Simulation summary

When the (110) surface of Ba2Te3 (space group I41md) (7.0 Å film) is calculated with WC, the calculated VBM–CBM gap is 0.54 eV.
When a (100) slab of tetragonal NiCoBaAs₂ (space group I4̄m2) (film thickness 4.0 Å) is calculated with DFT (LDA), the magnetization M is 0.11 μB/atom.
We ran DFT-PBEsol on a (010) slab of monoclinic ordered In₀.₂₅Ga₀.₇₅As₀.₂₅P₀.₂₅Sb₀.₅ (space group Cm) (film thickness 4.2 Å) and found that its ionisation energy is 5.07 eV.
When a neutral W-on-Ti antisite in TiW2B6 (space group R-3m) (36-atom cell, from the pure elements) is calculated with DFT-PBE (remark: doubtful: the cell isn't fully relaxed), the defect formation energy is 3.42 eV.
We ran DFT-PBEsol on a (101̄1) slab of rhombohedral GeBi₂Se₂Te₂ (space group R3̄m) (film thickness 3.6 Å) and found that its ionisation energy is 4.49 eV.
When monoclinic BiSbSeSTe (space group Cm) is calculated with PET-MAD-S 1.6+D3(BJ) (machine-learned potential), the volume per atom is 28.7 Å³/atom.
When a (112̄0) slab of wurtzite indium monoarsenide (space group P6₃mc) (film thickness 8.7 Å) is calculated with rev-vdW-DF2 (remark: doubtful: it includes the strain energy of another functional's geometry), the γ_surf is 0.52 J/m2. As measured, InAs (F-43m) has a surface energy of 0.43 J/m² (single crystal, (110) face, indentation).
We ran DFT-PBE on a (010) slab of orthorhombic SnSrS₃ (space group Pnma) (film thickness 3.9 Å) and found that its conduction band minimum below the vacuum level is 3.88 eV.
We ran DFT-PBEsol on a slab model of the (0001) surface of In₃Ag₂ (approx. thickness 12 Å, Sn instead of the outermost In) and found that its calculated VBM–CBM gap is 0.00 eV.
We ran DFT-PBE on an Al substitutional on Sn (AlSn) in kesterite copper zinc tin sulphide (1 of 4 replaced) and found that its substitution energy is -1.54 eV.
We ran DFT (LDA) on a slab model of the (001) surface of titanium disilicide (approx. thickness 11 Å, V instead of the outermost Ti) and found that its WF is 4.32 eV.
When Fe3Co10Ni (space group P3m1) is calculated with MEAM (force field), the C44 is 72.06 GPa.